Computed values

formula, space group, system, theory, result
Ir3Cu, P4/mmm, "Rh substituting for Ir (next to 12 Ir), 4.17% Rh", HSE06, density of states within about 0.4 eV of the Fermi level 0.588 states/eV per atom
magnesium ruthenium cobalt antimonide Mg2RuCoSb2, "C2/c, monoclinic", -, r2SCAN, density of states within about 0.4 eV of the Fermi level 0.487 states/eV per atom; spin polarisation near the Fermi level 2.93 %; largest spin moment on one atom 0.832 μB